Calculated properties

Within r2SCAN+D4, cubic Rb₃Bi (Fm3̄m) is found to have a computed band gap of 0.55 eV.
Within DFT-PBE, Ni2GaAl (P4/mmm) (-2% biaxial strain in the (110) plane) is found to have a mean density of states in a window of roughly ±0.2 eV centred on EF of 0.427 states/eV per atom, a mean magnitude of the group velocity on the Fermi surface of 6.814 10⁵ m/s, a strain energy Es of 4.176 meV/atom and a mean in-plane stress (negative in compression) of -2.441 GPa.
cubic BaSnO₃ (Pm3̄m) (-1.5% strain along [001], no Poisson relaxation) was studied in revPBE (remark: doubtful), where its orientationally averaged effective hole mass (harmonic average) equals 1.039 m₀.
Co3S4 (Fd-3m) was studied in DFT-PBEsol, where its unit-cell parameter a equals 9.148 Å, its calculated density equals 5.293 g/cm^3, its average distance from each atom to its closest neighbor equals 2.129 Å, its shortest Co–X distance (X in the first shell) equals 2.091 Å and its distance from cobalt to the furthest atom in its first coordination sphere equals 2.225 Å. As measured, it has a = 9.43 Å (linnaeite) and a density of 4.8772 g/cm³ (linnaeite, spinel type, 298 K, X-ray diffraction).
Within rSCAN, KInBr2 (P-3m1) is found to have a computed band gap of 3.06 eV.
Within EAM (force field), Co2PdPtCu4 (P4mm) (+1.5% biaxial strain in the (001) plane) is found to have an average volume per atom of 12.5 A^3/atom.
tetragonal BaSrHf₂O₆ (P4/mmm) (external pressure of 3 GPa) was studied in DFT-PBE, where its average volume per atom equals 14.2 A^3/atom.
Within DFT-PBEsol, orthorhombic Ti₃Al₅ (Pmmm) ((010) plane strained biaxially by +2%) is found to have an average volume per atom of 16.0 A^3/atom.